Simulation summary

Zr6RuTe2 [P-62m] by DFT-r2SCAN → highest phonon energy ħω_max 28 meV
Mg3TiNi2 [No. 227] by DFT-r2SCAN → highest phonon energy ħω_max 40 meV
ErPd3S4 [No. 223] by DFT-r2SCAN → highest phonon energy ħω_max 47 meV
wurtzite MgTe, p-type carriers by PBEsol on HSE06 bands with spin–orbit coupling → highest phonon energy ħω_max 36 meV
Y3GaN [No. 221] by DFT-r2SCAN → highest phonon energy ħω_max 59 meV
Pt2Ge [No. 139] by DFT-r2SCAN → highest phonon energy ħω_max 32 meV
α-Al2O3 [R-3c], holes by PBEsol on HSE06 bands with spin–orbit coupling → highest phonon energy ħω_max 113 meV
Sc5Rh4Si10 [No. 127] by DFT-PBEsol → highest phonon energy ħω_max 62 meV
Nb3Mo5 [No. 229] by DFT-r2SCAN → highest phonon energy ħω_max 33 meV
Sc5As4S [No. 71] by DFT-r2SCAN → highest phonon energy ħω_max 36 meV
La2RhIn8 [No. 123] by DFT-r2SCAN → highest phonon energy ħω_max 22 meV
Heusler YPd2Sn by PBEsol with spin–orbit coupling → highest phonon energy ħω_max 23 meV